Compound & Space group & System & lab value & Theory & Remark & Result \\
\hline
(N2)_i in amorphous In–Ga–Zn–O (In:Ga:Zn = 5:1:3) & - & EF at the CBM, relative to N2 gas & - & HSE06 & a learned potential made the glass; not checked against measurements; without dispersion & standard deviation over sites beside voids of the formation energy (charge 0) 0.56 eV \\
lone Mn atom on free-standing graphene with a N–O alternately co-doped double vacancy (4 rim atoms substituted) & - & at its adsorption site & - & r²SCAN+rVV10 & the spin state depends on the k-mesh & Hirshfeld moment of Mn 4.52 μB; net spin moment 5 μB \\
In-Ga-Zn oxide (amorphous, 1:1:2 metal atomic ratio) & - & Zn atom (bonded to 4 O at 1.95 to 2.03 Å), non-defective cell, melt-quench realization 4 & - & r²SCAN & such values missed their lab check; a learned potential made the glass & quadrupole coupling C_Q of ⁶⁷Zn 12.5 MHz; field-gradient asymmetry η 0.68 \\
CH2CHCHCH2(ads) on Ir(211) & - & - & - & rev-vdW-DF2 & this method missed its lab check on binding energies & harmonic free energy of adsorption at 10 Pa (200 °C) -2.01 eV; harmonic free energy of adsorption at 10 Pa (300 °C) -1.73 eV; harmonic free energy of adsorption at 10 Pa (400 °C) -1.45 eV \\
H–Ge(100)(2×1) with one Ge–H bond per dimer atom & - & band of the umbrella of CH3 bonded to N (6 modes per cell) at the reacting site after the step Ge-H* + Hf(NMe2)4 → Ge-Hf(NMe2)3* + HNMe2, 1.3 nm² per periodic cell & - & r²SCAN+rVV10 & the product may have lower forms & harmonic wavenumber (intensity-weighted mean) 1445 cm-1; harmonic wavenumber with D in place of H 1095 cm-1 \\
wurtzite AlN with 33.3% Lu on the cation sublattice & - & (0001)-oriented film at -3% biaxial strain, single Al32Lu16N48 special quasirandom structure & - & r²SCAN & the same calculation in r2SCAN+rVV10 missed its lab check & optical permittivity perpendicular to c 5.02; optical permittivity along c 5.14 \\
the gas-phase ion-pair formation e⁻ + H2O2 → HO2⁺ + H⁻ + e⁻ & - & parent molecule: hydrogen peroxide & - & r²SCAN-D4//ωB97X-D3(BJ) & not checked against measurements & thermochemical threshold energy at 0 K 13.82 eV \\
Ba & Im-3m & - & a = 5.028 Å (bcc) & PBEsol & the structure isn't fully relaxed & lattice constant a 4.881 Å \\
bcc W & - & helium interstitial migration, path: the lowest for long-range travel & - & PBEsol & this method missed its lab check & migration volume (positive if pressure raises the barrier) 0.3 Å³; slope of the migration barrier with tensile biaxial strain in the (110) plane (minimum over orientations) -40 meV/%; slope of the migration barrier with tensile biaxial strain in the (110) plane (maximum over orientations) 9 meV/%; slope of the migration barrier with tensile strain under uniaxial stress along [100] (minimum over orientations) -16 meV/%; slope of the migration barrier with tensile strain under uniaxial stress along [100] (maximum over orientations) 4 meV/% \\
cleavage of the BCl3–H2O bond in gas-phase BCl3(OH2) & - & - & - & ωB97M-V//ωB97X-D3(BJ) & not checked against measurements & bond dissociation energy at 0 K 0.24 eV \\
zincblende InP & - & Ru_i, in the energetically most favorable arrangement on its migration route & - & HSE06 & a rival form or path lies close; the same calculation in r2SCAN missed its lab check & lowest principal value of the elastic dipole (positive if it expands the crystal) (charge 0) 2.8 eV; middle principal value of the elastic dipole (positive if it expands the crystal) (charge 0) 2.8 eV; highest principal value of the elastic dipole (positive if it expands the crystal) (charge 0) 9.7 eV \\
C & #227 & Ru_C, neutral charge state, defect density 1×10²⁰ cm⁻³ & - & HSE06 (partly with r²SCAN force constants) + T-matrix and Boltzmann transport & the same calculation in r2SCAN missed its lab check; from a small supercell, whose images affect the defect strongly & lattice thermal conductivity at 300 K (with only the defect's mass change) 590 W/(m K); lattice thermal conductivity at 300 K (with only the defect's force-constant change) 1120 W/(m K) \\